Simulation summary

[r²SCAN] aluminum at the coherent interface between Ir(111) and Ru(0001), on the Ir site 3.3 Å from the interface, 1 solute atom per 0.77 nm², 1:1 surface cell match, 0° rotation, Ru strained by 0.5% and 0.5% (remark: not checked against measurements; an idealized interface, with no sites tried inside the Ru): energy of the segregated solute minus that of the solute on a substitutional site in bulk Ir = 0.05 eV
[r²SCAN] interfacial Si in the Ir(111)/Al₂O₃(0001) coincidence interface (alpha polymorph of Al₂O₃, Al-terminated), lowest-energy interstitial site, 1 solute per 0.77 nm², 3:1 surface-cell coincidence, twist 30°, Al₂O₃ strain -1.1% and -1.1% (remark: not checked against measurements; an idealized interface, with no sites tried inside the Al2O3; the cell's two interfaces act on each other across the thin layer): energy of the segregated solute minus that of the solute on a substitutional site in bulk Ir = -1.55 eV
[r²SCAN] tin impurity at the CSL Σ5 (310)[001] symmetric tilt boundary in fcc iridium, solute on the Ir site 1.8 Å away from the interface plane, boundary area of 0.94 nm² per solute atom (remark: this method missed its lab check): energy of the segregated solute minus that of the solute on a substitutional site in bulk Ir = -0.51 eV